Simulation summary

In2FeO4 [No. 227]
functional: GGA-PBEsol
lattice parameter along the a axis: 8.957 Å
mass density: 6.460 g/cm³
mean nearest-neighbour distance: 2.063 Å
average distance from Fe to its 4 nearest neighbors: 2.008 Å